First-principles data

monoclinic HfO2, Hf-site In neighboring Hf-site Zr (In_Hf–Zr_Hf), charge +1, spin 1, about C1 symmetry, nucleus: O with 3 Hf at 2.10 to 2.15 Å and 1 O at 2.32 Å, 5.05 Å from the atom with the most spin by HSE06 -> ¹⁷O isotropic hyperfine coupling constant -24.7 MHz, ¹⁷O anisotropic hfi parameter (A∥ − a)/2 -26.5 MHz, electric quadrupole interaction constant eQV_zz/h of O-17 -5.02 MHz, nuclear quadrupole coupling asymmetry η 0.28, Voronoi spin population of the atom 0.324 electrons, s-orbital spin population in the atom's PAW sphere 0.008 electrons
theta-Al2O3, Al-site Mg neighboring an O monovacancy (Mg_Al–V_O), charge 0, spin 1/2, on the O site with 3 Al at a mean 1.83 Å and the Al site with 6 O at a mean 1.93 Å, about C1 symmetry, nucleus: O with 3 Al at 1.74 to 1.89 Å, 1.74 Å from the atom with the most spin, the lower in isotropic coupling's size of 2 such by r²SCAN on HSE06 geometries (remark: this charge is never the stable one; in a test radical the isotropic part was over 25% off the all-electron value) -> ¹⁷O isotropic hyperfine coupling constant -32.4 MHz, ¹⁷O anisotropic hfi parameter (A∥ − a)/2 -6.44 MHz
monoclinic ZrO2, Zr-site Nb neighboring a native O interstitial (Nb_Zr–O_i), charge 0, spin 1/2, about C1 symmetry, nucleus: O with 1 O at 2.03 Å and 3 Zr at 2.10 to 2.21 Å, 2.03 Å from the atom with the most spin by r²SCAN on HSE06 geometries (remark: this charge is never the stable one; in a test radical the isotropic part was over 25% off the all-electron value) -> ¹⁷O isotropic hyperfine coupling constant -70.3 MHz, ¹⁷O anisotropic hfi parameter (A∥ − a)/2 -66.3 MHz